compound; space group; system; functional; result
Sn2H2Cl4; P21/c; P = 0.5 GPa; GLLB-SC; computed minimum vertical band gap 5.067 eV
PdNiPtSi2; Pmc21; (100) in-plane biaxial strain of +1.2%; HSE12s+SOC; computed band gap 0.00 eV
CuHf; Pm-3m; -; r2SCAN; compression modulus 140 GPa
Mn3FeAl4; P4/mmm; -4.5% uniaxial strain along [001]; PBEsol; "unit cell dimension a 2.887 Å; c lattice constant 11.64 Å; density ρ 5.624 g cm⁻³; mean nearest-neighbour (NN) spacing 2.489 Å; distance from iron to the closest atom in its first coordination shell 2.442 Å; longest Fe bond length in the first coordination shell 2.442 Å"
K2Sn4SeS7; P1; (010) in-plane biaxial strain of +2%; HSE06; "unit cell dimension a 6.460 Å; lattice constant b 7.275 Å; c lattice constant 10.03 Å; density ρ 3.183 g cm⁻³; mean nearest-neighbour (NN) spacing 2.524 Å; distance from potassium to the closest atom in its first coordination shell 3.248 Å"
MnFe3PtCo; Pmm2; -; r2SCAN; magnetic moment per atom 2.41 μB/atom
lead molybdate; I41/amd; at the lattice parameters of BaMoO4; HSE06; computed band gap 4.72 eV
C4Cl6; C2/m; -; HSE06+D3(BJ); conduction-band effective mass 1.58 m₀
α-iron(III) oxide; R-3c; +3.38% shear, axes [11-20] and [0001]; rigid-ion Morse (force field); "elastic strain energy 4.114 meV/atom; shear stress σs 4.104 GPa"
WMo3P6Sb2; Cm; -; PBEsol+DMFT; "maximum dynamically screened moment of a d shell in the paramagnetic state 0.113 μB; maximum equal-time d-shell moment 1.712 μB; mass enhancement factor 1.064"
RhCo2Cu2Al5; C2/m; -; PBEsol; mean atomic volume 13.3 A^3/atom
CoPt3Ni2Si3; Imm2; under uniaxial strain of +1% in the [001] direction; LDA; DOS within ~0.2 eV of EF 0.694 states/eV per atom